DFT results

Within LAK on r2SCAN geometries, an O atom (bonded to 2 In, 1 Ga and 1 Zn; 3.50 Å from the defect) at interstitial H (charge -1; as a hydroxyl; nearest metals Zn at 2.6 Å, In at 2.7 Å, In at 2.7 Å, Ga at 3.0 Å and Ga at 3.3 Å) in InGaZnO4 (amorphous, low density, 5.24 g/cm³) (remark: such values missed their lab check; a learned potential made the glass; metals trap two of the electrons, and in HSE06 such forms are almost never as stable as charge +1; includes a lasting rearrangement of the glass) is found to have a ¹⁷O quadrupole coupling constant (C_Q) of 2.82 MHz.